* B1 Nb1 Tc1 (space group P-62m): r²SCAN theoretical band gap 0.0 eV
* Co1 Cu1 F6 Rb1 (space group C2/c): r²SCAN crystal density 4.02 g/cm^3, signed distance to the hull of all other phases (positive above) -2 meV per atom, E_coh per atom 3.94 eV per atom
* BaIn2P2 (space group P21/m): r²SCAN magnetic moment 0.0 Bohr magnetons per atom
* BaZrCl6 (space group R-3): r2SCAN+rVV10 crystal density 3.09 g/cm^3, signed distance to the hull of all other phases (positive above) 41 meV per atom, E_coh per atom 4.47 eV per atom; vs experiment: BaZrCl6 (phase not stated): density = 3.15 g/cm³ (298 K)
* Cu1 Fe2 O6 Ti1 (space group P1): r2SCAN+U volume 10 A^3/atom
* TlCr3O8 (space group C2/m): r²SCAN volume 16 A^3/atom
* F6 K1 Sb1 (space group P-31c): HSE06 volume 22 A^3/atom
* Li4Ba3Sn2N6 (space group C2/m): r2SCANh magnetic moment 0.0 Bohr magnetons per atom